Task: estimate the PBEsol result for ordered CoGa0.5Al0.5 (space group No. 123).
Answer: resistivity–mean free path product in the basal plane 14.24 10⁻¹⁶ Ω m² and ρλ along the c-axis 18.43 10⁻¹⁶ Ω m²

Task: estimate the r²SCAN result for PtCuZn (space group I4mm).
Answer: resistivity–mean free path product in the basal plane 11.40 10⁻¹⁶ Ω m² and ρλ along the c-axis 10.06 10⁻¹⁶ Ω m²